First-principles data

compound  symmetry  theory  remark  result
Ga4AlN4Sb  R3m  HSE12s  -  DOS near EF (about ±0.2 eV) 0.091 states/eV per atom
TaAgPtNi  I-4m2  r²SCAN  -  e-ph resistivity at room temperature (I ∥ ab) 49.34 μΩ cm; phonon-limited resistivity along the c axis at room temperature 228.7 μΩ cm; electron-phonon mass enhancement parameter λ 0.722; electron mean free path (EMFP) at room temperature 2.733 nm
AsPTe3  Cm  r2SCAN+D3(BJ)  -  ω_max(Γ) of the simulation cell 291.8 cm-1; energy of mixing ΔE_mix (reference states: As2Te3 and P2Te3, both in space group C2/m) 5.817 meV/atom
BaPtSn2  R-3m  GAM  without LO-TO splitting  highest phonon wavenumber at q = 0 (without LO–TO splitting) 136 cm-1